First-principles data

Compound	Symmetry	Case	Method	Remark	Result
aqueous [Ta(C<sub>2</sub>O<sub>4</sub>)<sub>2</sub>(OH)<sub>2</sub>(H<sub>2</sub>O)]⁻ ion	-	pentagonal bipyramidal, singlet, ligand bound by 4 carboxyl O; ligand, in any protonation state: oxalate	ωB97M-V/SMD//B3LYP-D4 with no outer waters	-	highest occupied molecular orbital (HOMO) energy -10.234 eV; energy of the lowest unoccupied molecular orbital (which may be diffuse) 0.046 eV; implicit-solvent free energy of solvation -295.4 kJ/mol; molecular dipole moment referenced to the center of mass 17.55 D
rutile SnO<sub>2</sub>	-	ruthenium-on-tin substitution, net spin 3 μB at charge +1 and 2 μB at charge 0	HSE06	-	donor level (+/0) above E<sub>v</sub> 1.36 eV; donor level (+/0) below E<sub>c</sub> 1.50 eV
S in place of one Si atom 1.9 Å below the Co/Si-terminated CoSi2(110) surface	-	-	rev-vdW-DF2	this method missed its lab check on pure metals	energy to replace one silicon atom with sulfur, using gaseous H<sub>2</sub>S minus H<sub>2</sub> as the source and solid silicon as the sink 0.82 eV; segregation energy relative to the equivalent site 3.8 Å below the surface (negative if this site is favored) 0.08 eV
nickel silicide (NiSi<sub>2</sub>)	#225	migration of the rhenium interstitial	optB86b-vdW on r²SCAN geometries	not checked against measurements	migration barrier in all three dimensions 4.55 eV; transition-state solution energy of Re, highest saddle, vs. elemental bulk Re 5.46 eV
gas-phase conversion of Mo(CH<sub>3</sub>O)Cl<sub>3</sub> to Mo(CH<sub>3</sub>O)<sub>2</sub>Cl<sub>2</sub> via protonolysis by CH<sub>3</sub>OH with release of HCl	-	-	ωB97M-V//ωB97X-D3(BJ)	this method missed its lab check on transition metals' reaction enthalpies	ΔH<sub>rxn</sub> at 298 K 10.0 kJ/mol; molar Gibbs energy change on reaction at 100 °C and a pressure of 1 bar 18.7 kJ/mol; molar Gibbs energy change on reaction at 200 °C and a pressure of 1 bar 21.1 kJ/mol; molar Gibbs energy change on reaction at 300 °C and a pressure of 1 bar 23.5 kJ/mol; molar Gibbs energy change on reaction at 400 °C and a pressure of 1 bar 25.9 kJ/mol
single aluminum adatom on bare WC(0001) ending in W	-	-	r²SCAN+rVV10	this method missed its lab check on barriers	hopping barrier along the easiest diffusion direction 0.083 eV
H-decorated Σ3(112)/[1-10] STGB in fcc-Al	-	interstitial, 1.28 solute atoms per nm²	r2SCAN	the solute changed the boundary's structure	shortest H-Al contact 1.82 Å; expansion normal to the boundary relative to the clean boundary -0.10 Å
α-AlF3	R-3c	interstitial Au	r²SCAN with HSE06 band edges	a lower state may be missing; a charge may not be stable	ZPL position for hole capture by a center of charge 0 7.17 eV; d<sub>FC</sub> (hole capture, initial charge state 0) 1.61 eV; mean energy of the phonons coupled to hole capture by a centre of charge 0 62 meV; lower bound on the HR factor for hole capture at charge 0 26.1; classical barrier for nonradiative hole capture in charge state 0 4.78 eV; luminescence band width at room temperature for capture of a hole by the defect with charge 0 0.82 eV
Si	-	complex formed by chlorine in an interstitial position and a substitutional carbon atom, net spin 1 μB at charge 0 and 0 μB at charge -1, in a metastable form at charge -1	r2SCAN	one charge would lose its carrier to a band; such barriers missed their lab check, and real ones can be far lower	classical barrier to electron trapping by the defect in charge state 0, from configuration-coordinate curves 0.13 eV; E<sub>b</sub> (Marcus), electron capture, q = 0 0.15 eV
alpha-Al<sub>2</sub>O<sub>3</sub>	-	iridium-on-aluminum substitution, charge -2, spin 1, about C3 symmetry, nucleus: Al with 6 O at 1.81 to 2.08 Å, 2.76 Å from the atom with the most spin, mean of 3 alike	DD-PBE0 on HSE06 geometries	this charge is never the stable one; the isotropic part lacks core polarization	²⁷Al isotropic hyperfine coupling constant -2.73 MHz; ²⁷Al anisotropic hyperfine constant b (A∥ = a + 2b) 0.80 MHz
pristine Ir(111) slab	-	band of the C-C stretch of CH3 bonded to C (2 modes per cell) at the reacting site after the step ZnEt2 → ZnEt* + Et*, 1.0 nm² cell	r²SCAN+rVV10	such values missed their lab check in r2SCAN+rVV10; noisy force constants; the product may have lower forms	intensity-weighted band center in the harmonic approximation 1006 cm⁻¹; harmonic wavenumber with deuterium substituted for hydrogen 882 cm⁻¹
amorphous SiO<sub>2</sub> surface model (OH coverage = 4.1 nm⁻²)	-	band of the O-H stretch of hydrogen-bonded OH bonded to Si (one mode per cell) at the reacting site before the step O-H* + O-Ru(C5H5)* → (O)2Ru* + CpH (earlier: RuCp2 binds at O-H and loses Cp as CpH), 1.5 nm² cell	PBEsol	one small patch, and a learned potential made the glass	mean bond distance of the stretching bonds 0.991 Å
hydroxylated (001) face of monoclinic-phase HfO<sub>2</sub> bearing 7.6 bridging OH groups per square nanometer	-	Cl atom (in Cl2Hf; bonded to Hf) of the adsorbed product of the step O-H* + O-HfCl3* → (O)2HfCl2* + HCl (earlier: HfCl4 binds at O-H and loses Cl as HCl), coverage 0.95 per nm²	PBEsol ΔSCF on r²SCAN+rVV10 geometries	not checked against measurements; the product may have lower forms	Cl 2p3/2 binding energy shift relative to Cl bonded to Hf in gas-phase HfCl<sub>4</sub> -2.43 eV
non-crystalline In-Zn oxide of metal composition In:Zn = 1:2	-	O atom (bonded to 1 In and 3 Zn; to 1 In and 2 Zn without the defect; 3.61 Å from the defect) at an O vacancy with two H 4.1 and 4.2 Å away (charge 0; as two H on metals; the missing O was bonded to 4 In; the metals nearest to the vacant site are In at 2.3 Å, In at 2.6 Å, In at 2.6 Å, In at 2.8 Å and Zn at 3.0 Å)	r2SCAN	not checked against measurements; a learned potential made the glass; with the core hole its sign may differ	O 1s binding energy shift in the initial-state approximation, relative to the O mean in the pristine film 0.50 eV; initial-state ΔBE(O 1s) vs. the same atom without the defect 0.44 eV
amorphous multicomponent oxide with In, Ga and Zn cations in a mole ratio of 1:3:6	-	O atom (bonded to 1 Ga and 3 Zn; 3.33 Å from the defect) at an O vacancy holding one H (charge +1; as H on metal; the missing O was bonded to 1 Ga and 3 Zn; nearest metals Ga at 1.8 Å, Zn at 2.0 Å, Zn at 2.3 Å, Zn at 2.8 Å and Ga at 3.4 Å)	r2SCAN	not checked against measurements; a learned potential made the glass; without the cell's charged background, about 0.2 eV higher per unit of positive charge; with the core hole its sign may differ	O 1s binding energy shift in the initial-state approximation, relative to the O mean in the pristine film 0.60 eV; initial-state ΔBE(O 1s) vs. the same atom without the defect -0.08 eV
Hf<sub>0.5</sub>Zr<sub>0.5</sub>O<sub>2</sub> in the polar orthorhombic phase (space group Pca2_1, No. 29) with uncompensated V_O on 3.12% of O sites	-	(001) film at -2% biaxial strain, one quasi-random Hf16Zr16O62 cell	r²SCAN+rVV10	-	density 8.477 g/cc; effective phonon frequency of the polar modes 332 cm⁻¹
post-reaction complex of the ligand exchange MoO<sub>2</sub>Cl<sub>2</sub> + Ga(CH<sub>3</sub>)<sub>3</sub> → MoO<sub>2</sub>(CH<sub>3</sub>)Cl + Ga(CH<sub>3</sub>)<sub>2</sub>Cl in the gas phase	-	singlet	ωB97M-V//ωB97X-D3(BJ)	not checked against measurements	H − H(separated reactants) at 298 K -100.8 kJ/mol
crystalline InGaZnO<sub>4</sub> (R3m) at a substitutional Sb doping level of 3.1×10²¹/cm³ (Ga-site fraction 25%)	-	crystal with Ga and Zn in separate layers, periodic array of neutral dopants, at the undoped r2SCAN lattice, site symmetry m, no spin-orbit coupling	r2SCAN	not checked against measurements	E<sub>V</sub>(doped) − E<sub>V</sub>(undoped) with the host cores aligned -0.032 eV; Bloch spectral weight of the VB edge 79 %; proportion of the VBM wavefunction residing on Sb 2.0 %; CBM energy of the doped crystal relative to the pristine CBM, after alignment at the host cores 0.929 eV; band-unfolding weight of the CBM state 63 %; Sb character at the bottom of the conduction band 9.6 %
a regular Zn-O bond near the interface of amorphous Al2O3 on amorphous In3GaZn2O8	-	0.6 Å into the amorphous In3GaZn2O8 from interface 2, total charge 0, reaction: Zn-O + H2 → Zn-H + H-O	RPBE	one path at one site in one model; may include a change elsewhere in the stack; the top is that of the reactants' approach, before the bond breaks; not checked against measurements	transition-state energy, E<sub>TS</sub>, with the bare neutral site and H<sub>2</sub> in the gas phase as the energy zero 2.25 eV
the product complex of the gas-phase protolysis Pt(CH3O)F5 + CH3OH → Pt(CH3O)2F4 + HF	-	triplet	ωB97X-D3(BJ)	-	net Hirshfeld charge on the first reactant moiety -0.35 e; net spin population on the first reactant fragment 1.12
amorphous multicomponent oxide with In, Ga and Zn cations in a mole ratio of 1:1:2	-	O atom (bonded to 2 Ga and 1 Zn; 3.07 Å from the defect) at interstitial H (charge -1; as H on metal; nearest metals Zn at 1.6 Å, Ga at 1.7 Å, Ga at 3.5 Å, In at 3.5 Å and In at 3.6 Å)	r2SCAN	such values missed their lab check; a learned potential made the glass; usually not the lowest form at this charge	oxygen-17 quadrupolar coupling C_Q 5.54 MHz; η (EFG) 0.39
aluminum arsenide (AlAs)	#216	interstitial zinc at the 30° Shockley partial with an aluminum core, Burgers vector 1/6⟨112⟩, line along ⟨110⟩, glide plane (111), core structure: glide set, with its core atoms paired along the line, one defect per 16.1 Å of line	HSE06 on r²SCAN geometries	the same calculation in r2SCAN missed its lab check in Si; includes the potential of a charged line, which depends on the cell	binding energy to the dislocation in charge state +2 (positive = attractive) 1.17 eV
hexagonal La2O3	P-3m1	N on O's site next to N on O's site, charge +2, spin 1, on the O site with 6 La at a mean 2.73 Å and the O site with 4 La at a mean 2.39 Å, about Cs symmetry	DD-PBE0 on HSE06 geometries	-	net spin magnetization summed over all La sites 0.23 electrons; net spin magnetization summed over all N sites 1.65 electrons; net spin magnetization summed over all O sites 0.12 electrons
Zr substituting for one Si atom at a depth of 5.1 Å in Si/Ti-terminated Ti<sub>5</sub>Si<sub>3</sub>(0001)	-	-	rev-vdW-DF2	-	height h of Zr above the top atoms of the bare surface -5.06 Å; off-center displacement of Zr 0.14 Å; shortest Zr–Ti distance 2.67 Å; shortest Zr–Si distance 2.86 Å; partial charge on Zr from Bader analysis -0.40 e; max. host atom displacement 0.21 Å
monoclinic ZrO<sub>2</sub>	-	complex formed by a gallium-on-zirconium substitution and a gallium-on-zirconium substitution, charge 0, atom: Ga with 6 O at 1.88 to 2.40 Å, part of the defect	r²SCAN ΔSCF	such values missed their lab check, which had only other elements	ΔE<sub>B</sub>(Ga 2p) relative to Ga_Zr (q = -1) -0.01 eV; initial-state Ga 2p binding-energy shift with respect to the Ga_Zr defect with charge -1 -0.02 eV; final-state screening term in ΔE<sub>B</sub>(Ga 2p) relative to Ga_Zr(q = -1) 0.01 eV
Mn/Rh(110) (single adatom)	-	-	PBEsol	-	nearest-neighbor Rh distance at the saddle point of the minimum-barrier hop 2.36 Å; height h at the TS of the most favorable hop, above the top atom of the clean surface 1.20 Å; Bader charge at the saddle point of the lowest-barrier hop 0.62 e; abs(μ<sub>spin</sub>) on the adatom (Hirshfeld, easiest-hop saddle) 4.04 μ_B
magnesium oxide (MgO)	-	complex formed by a vacant oxygen site and a boron-on-magnesium substitution, charge 0, spin 1/2, about Cs symmetry, nucleus: O with 5 Mg at 1.96 to 2.05 Å, 2.81 Å from the atom with the most spin, mean of 2 alike	HSE06	-	principal component of A(¹⁷O) with the smallest absolute value -22.7 MHz; intermediate-magnitude principal value of the ¹⁷O hyperfine tensor -22.8 MHz; oxygen-17 hyperfine interaction tensor eigenvalue farthest from zero -36.3 MHz; core spin-polarisation contribution to A<sub>iso</sub>(¹⁷O) 3.17 MHz
the reaction Si2H6* + Br* → SiH3SiH2* + HBr* on Sc/Si-terminated ScSi(010) (axes c < a < b)	-	-	optB88-vdW//rev-vdW-DF2	the same calculation in rev-vdW-DF2 missed its lab check; no saddle, and the path may rise further	proposed-path barrier height with the reactants adsorbed far apart as the zero of energy 3.10 eV
wurtzite AlN	P63mc	Ge on Al's site next to a vacancy of Al, charge +1, spin 3/2, about Cs symmetry, nucleus: N with 3 Al at 1.88 to 1.89 Å, with the most spin, mean of 2 alike	r²SCAN on HSE06 geometries	-	quadrupolar coupling constant C<sub>Q</sub> for nitrogen-14 5.29 MHz; spin density integrated over the atom's Voronoi cell 0.795 electrons
dissociation of adsorbed CH<sub>3</sub>CH<sub>2</sub>OH into adsorbed CH<sub>2</sub>CH<sub>2</sub>OH and H on CH<sub>2</sub>CHCHCH<sub>2</sub>-precovered Mo(110) (1.8 CH<sub>2</sub>CHCHCH<sub>2</sub> per nm²)	-	1.12 nm² cell	harmonic transition-state theory on RPBE//rev-vdW-DF2	the layer has a lower arrangement that the search missed	log10 of the forward rate coefficient in s⁻¹ at 200 °C 2.9; log10 of the forward rate coefficient in s⁻¹ at 300 °C 4.6; log10 of the forward rate coefficient in s⁻¹ at 400 °C 5.8; base-10 logarithm of the per-site reverse rate constant in s⁻¹ at 300 °C and unit coverages 3.8
Mo(110)/a-Al<sub>2</sub>O<sub>3</sub>/Mo(110) MIM structure with 6.2 added oxygen atoms per nm²	-	O atom (bonded to 3 Mo at 2.07 to 2.18 Å; 3.3 Å from the defect's centre; 1.3 Å outside the electrode's outer plane) at Ti on Al's site (2.3 Å into the amorphous Al2O3 from the electrode's outer plane) in a stack	r²SCAN ΔSCF	atoms' shifts narrowly missed their lab check; one small model of the interface; the stack has a lower, rebuilt form; includes a wider rearrangement of the stack; atoms move off their sites	O 1s core-level shift relative to the same atom in the defect-free structure -0.62 eV
the aqueous oxidation of the Si-Si bond of SiH2(OH)-SiH3 (a cluster model of silicon) by ClO⁻	-	3 further explicit waters, etchant at 1 mol/L, one-step oxidation	r²SCAN-D4/SMD//B3LYP-D4	this method missed its lab check; the change with temperature is unreliable; only the oxidant's O transfer was searched, and its Cl transfer may be much faster	log10 of the per-bond transition state theory rate in s⁻¹ at 80 °C in 1 M etchant 6.3